Simulation summary

compound	symmetry	case	theory	remark	result
bare GaN(10-10)	-	etch step (*N)2(*NH)GaF → the surface without it + GaF(g) (GaF leaving; once the site has reacted with 1 HF), 0.99 nm² cell	HSE06-D3(BJ)//r2SCAN+rVV10	-	computed HOMO–LUMO gap of the thin slab before the step, including surface states 2.89 eV; energy of the highest occupied state of the initial slab, referenced to vacuum -6.82 eV; lowest unoccupied level of the slab relative to the vacuum level before reaction -3.93 eV; computed electronic band gap of the thin slab model at the end of the step, including surface states, with any evolved gas removed 1.06 eV; slab HOMO energy vs. vacuum after reaction, with any gas-phase product removed -5.80 eV; lowest unoccupied orbital energy ε_LUMO of the slab relative to E_vac (post-step, any volatile product removed) -4.75 eV
tantalum mononitride	P-6m2, hexagonal	phosphorus hopping between interstitial positions, ground state P_N with the N atom pushed out, fast direction lying in (001), p(P2) = 1 bar, infinite dilution, compound formation suppressed	PBEsol + harmonic transition-state theory on rescaled r2SCAN geometries and vibrations	not checked against measurements; the small cell strains the interstitial, raising its energy; the small cell strains the saddle, raising its energy; a lower path may have been missed	log₁₀[Φ/(atoms m⁻¹ s⁻¹)] at 100 °C -110.8; log₁₀[Φ/(atoms m⁻¹ s⁻¹)] at 400 °C -53.5; log₁₀[Φ/(atoms m⁻¹ s⁻¹)] at 800 °C -27.1
amorphous In-Ga-Zn oxide (In:Ga:Zn = 3:1:1)	-	O atom (bonded to 2 In and 1 Ga; to 3 In and 1 Ga without the defect; 3.06 Å from the defect) at an O vacancy (charge 0; the missing O was bonded to 1 In and 2 Ga; nearest metals In at 1.4 Å, Ga at 1.8 Å, Ga at 2.3 Å, In at 3.5 Å and In at 3.5 Å)	LAK on r2SCAN geometries	such values missed their lab check; a learned potential made the glass; it may ionize in a larger cell	oxygen-17 quadrupolar coupling C_Q 3.68 MHz
the aqueous cleavage of the Si-N bond of SiF3-NHSi(CH3)3 (a cluster model of SiCN) by OH⁻	-	3 further explicit waters, etchant at 1 mol/L, associative path	LC-ωPBE-D3(BJ)/SMD//B3LYP-D4	this method missed its lab check; another path, with a much lower barrier, may be taken instead; ωB97M-V's Si-N barriers are far below those from measured etch rates	overall free-energy barrier ΔG‡ (25 °C, largest climb from the reactants or any earlier minimum) 45.2 kJ/mol; decadic logarithm of the Eyring–Polanyi rate per bond in s⁻¹ at 25 °C with etchant at 1 mol dm⁻³ 4.9
the reaction [CH3][N]1[SiH]2[N]([CH3])[C]12[CH3]* → [CH3][N]1[Si]2[N]([CH3])[C]12[CH3]* + H* on Ni/Si-terminated NiSi(010) (axes b < a < c)	-	-	optB88-vdW//rev-vdW-DF2	not checked against measurements; a pose with a barely broken bond is lower	ΔE_rxn (species adsorbed separately) -0.01 eV
amorphous In2O3	-	O atom (bonded to 4 In; 2.79 Å from the defect) at an O vacancy with one H 2.5 Å away (charge -1; as H on metal; the missing O was bonded to 3 In; the metals nearest to the vacant site are In at 1.7 Å, In at 2.0 Å, In at 2.5 Å, In at 3.3 Å and In at 4.0 Å)	HSE06 on r2SCAN geometries	such values missed their lab check; a learned potential made the glass; it may ionize in a larger cell; metals trap two of the electrons, and in HSE06 such forms are almost never as stable as charge +1	oxygen-17 quadrupolar coupling C_Q -2.11 MHz
Ir(111) (clean surface)	-	Cl atom (bonded to In, and to Ir of the surface; one of 2 alike) of intact adsorbed InCl3, coverage 0.98 × 10¹⁴ cm⁻²	r2SCAN ΔSCF on r2SCAN+rVV10 geometries	not checked against measurements; at best metastable, as a reacted form is lower	BE(Cl 2p3/2) + Φ(adsorbate-free surface) − BE(Cl 2p3/2, Cl bonded to In in InCl3 gas) -2.57 eV; Cl 2p3/2 BE shift, initial-state part (adsorbate-free surface WF added, reference: Cl bonded to In in gas-phase InCl3) 0.29 eV; electronic relaxation part of the work-function-corrected chlorine 2p3/2 XPS shift vs. Cl attached to In in InCl3 vapour (Φ of the adsorbate-free surface added) -2.86 eV
C3≡Si• dangling bond near the SiO2/4H-SiC polar-face interfaces, model 3	-	0.6 Å into the 4H-SiC from interface 1, the Si face, (0001), of 4H-SiC against SiO2, total charge -1, reaction: Si-H + H in a bond of the channel → bare Si + H2	HISS	one path at one site in one model; the bonds that change differ from those named; the same calculation in HSE06 missed its lab check	forward activation energy 1.78 eV; barrier height for the reverse reaction 1.01 eV; ΔE_rxn 0.77 eV
surface-hydroxylated anatase TiO2(001) (4.7 OH_t/nm²)	-	C atom (bonded to 2 H and 2 C) of intact adsorbed EtCOOH, coverage 0.78 × 10¹⁴ cm⁻²	HSE06 ΔSCF on r2SCAN+rVV10 geometries	the real surface's full reconstruction is left out	EB(C 1s) (adsorbate-free surface E_vac = 0, calibrated to one experimental line) 291.02 eV
bare Nb(110)	-	ordered monolayer of the amine C12H27N (R-NH2 → RNH2*, R = dodecyl), 3.72 molecules per nm², 2 per cell	rev-vdW-DF2	this kind of calculation missed its lab check; such tilts were far too large	average cant angle of the tails, measured from the surface normal 49.5 degrees
a-In–Ga–Zn–O with cation ratio In:Ga:Zn = 5:1:6	-	O atom (bonded to 1 In, 1 Ga and 2 Zn; 2.96 Å from the defect) at interstitial H (charge -1; as H on metal; nearest metals In at 1.8 Å, Ga at 2.2 Å, Zn at 2.6 Å, Zn at 2.7 Å and Ga at 2.9 Å)	HSE06 on r2SCAN geometries	such values missed their lab check; a learned potential made the glass; usually not the lowest form at this charge	oxygen-17 quadrupolar coupling C_Q 2.15 MHz
amorphous InGaZnO4 with 6.9 OH/nm²	-	band of the O-H stretch of hydrogen-bonded OH bonded to Ga (one mode per cell) at the reacting site after the step O-H* + Si(OEt)4 → O-Si(OEt)3* + EtOH, computational cell 1.2 nm² in area	rev-vdW-DF2	such values missed their lab check in r2SCAN+rVV10; one small patch, and a learned potential made the glass; the product may have lower forms	harm. freq. 3482 cm-1